Computed values

* Sr2Pb4Sb3As (space group Cm): N12-SX theoretical lowest direct bandgap 0.370 eV
* Al6PAs5 (space group P3m1): HSE03 theoretical lowest direct bandgap 2.358 eV